When Hg on Al's site in wurtzite AlN (P63mc) (charge 0, spin 1/2, about C3v symmetry, nucleus: N with 3 Al at 1.83 to 1.87 Å and 1 Hg at 2.16 Å, 3.54 Å from the atom with the most spin, mean of 3 alike) is calculated with r²SCAN on HSE06 geometries, the ¹⁴N NQCC is 2.05 MHz and the Voronoi spin population of the atom is 0.060 electrons.